First-principles data

Formula; Symmetry; Case; Method; Remark; Result
BaTiSe2H2; Pmm2; Bi substituting for Se (6-fold site), 1 in 8; WC; doubtful; "M_tot per cell 0.023 μ_B; largest atomic spin magnetic moment 0.004 μ_B"
monoclinic GeMgO3; Cm; Ga_Ge (6-fold site), 25% Ga; DFT (PBEsol); doubtful; "M_tot per cell 0.107 μ_B; largest atomic spin magnetic moment 0.365 μ_B"
monoclinic HNaO; -; neutral V_H, 24-atom cell; DFT (PBE); -; "M_tot per cell 1 μ_B; largest atomic spin magnetic moment 0.458 μ_B"
ScInSiGeO7; P1; N substituting for O (site 2 of 7), 1 in 21; DFT (PBE); -; "M_tot per cell 1 μ_B; largest atomic spin magnetic moment 0.568 μ_B"
monoclinic AlLi2O4V; P2/m; Sn_Al, 1 in 4; DFT (PBE); -; "M_tot per cell 9 μ_B; largest atomic spin magnetic moment 1.998 μ_B"
ScSi2TaO8; I-4m2; Al substituting for Si (site 1 of 2), 16.7% Al; DFT (PBEsol); doubtful: the moment doesn't fit the electron count, so bands are partly filled on this k-mesh; "M_tot per cell 0.778 μ_B; largest atomic spin magnetic moment 0.099 μ_B"
cubic ordered CaTe0.75Se0.25; Pm-3m; Bi_Ca (next to 2 Se and 4 Te), 6.25% Bi; RPBE; doubtful; M_tot per cell 1 μ_B
sulvanite-type Cu3Se4V; -; Co_Cu, 1 in 12; DFT (PBEsol); -; "M_tot per cell 2 μ_B; largest atomic spin magnetic moment 1.481 μ_B"
cubic double perovskite Ba2NaO6Os; -; Cs_Ba, 1 in 8; HSE06 hybrid DFT; doubtful; M_tot per cell 3 μ_B
monoclinic AuCa2N; P2_1/m; C_N, 1 in 8; PBEsol+D3; doubtful: the moment doesn't fit the electron count, so bands are partly filled on this k-mesh; "M_tot per cell 0.771 μ_B; largest atomic spin magnetic moment 0.388 μ_B"
tetragonal ClCsHK; P4mm; Se_Cl, 1 in 8; r2SCAN+D3(BJ); -; "M_tot per cell 1 μ_B; largest atomic spin magnetic moment 0.156 μ_B"
rhombohedral GeN2Zn; R3m; neutral V_Zn, 28-atom cell; DFT (PBE); doubtful: the moment doesn't fit the electron count, so bands are partly filled on this k-mesh; "M_tot per cell 1.633 μ_B; largest atomic spin magnetic moment 0.269 μ_B"
monoclinic AsBiO4; P2_1/c; neutral H_i, 24-atom cell; WC; -; "M_tot per cell 1 μ_B; largest atomic spin magnetic moment 0.301 μ_B"
monoclinic AlN4ScY2; P2/m; neutral V_Al, 32-atom cell; DFT (PBE); doubtful: the moment doesn't fit the electron count, so bands are partly filled on this k-mesh; "M_tot per cell 2.245 μ_B; largest atomic spin magnetic moment 0.303 μ_B"
InAl2BP4; P3m1; neutral Al vacancy (site 1 of 2), 32-atom cell; HSE06 hybrid DFT; doubtful; "M_tot per cell 0.500 μ_B; largest atomic spin magnetic moment 0.092 μ_B"
trigonal ordered MoS0.5Se1.5; P3m1; Sc_Mo (next to 6 Se), 1 in 8; PBE+D3(BJ); doubtful; "M_tot per cell 0.146 μ_B; largest atomic spin magnetic moment 0.022 μ_B"